Ca3PtZn8 (#166), In substitutional on Zn (6-fold site), sublattice concentration 1/32 by DFT-HSE06 → electronic DOS in a window of about ±0.4 eV centered on the Fermi energy 0.356 states/eV per atom
NbW3S5Te3 (#156), N substitutional on S (site 3 of 5), sublattice concentration 1/15 by HISS (remark: doubtful) → electronic DOS in a window of about ±0.4 eV centered on the Fermi energy 0.274 states/eV per atom
InNiO3(001) (#62), t_film = 10.2 Å by DFT-HSE06 → largest single-site spin moment (m_max) 1.022 Bohr magnetons
Nb8Ni3Pt (#107) by MACE-MPA-0 (machine-learned potential) → heat of formation -0.21 eV per atom
Hf2RhNiCu2Al2 (P-4m2), neutral Hf-on-Rh antisite, 32-atom cell, from the pure elements by PET-OMat-S (machine-learned potential) → defect formation energy 3.50 eV
YbIn3, (111) film, about 8 Å thick, with Sn for the outermost In by WC (remark: doubtful) → electronic DOS in a window of about ±0.2 eV centered on the Fermi energy 0.970 states/eV per atom
dizirconium silicide (#140), Mg substitutional on Zr, sublattice concentration 1/16 by DFT-PBEsol → energy of substitution 1.74 eV
SnCo3Ge2 (P6/mmm), neutral Ge vacancy, 36-atom cell, from the pure elements by DFT-PBEsol → defect formation energy 3.08 eV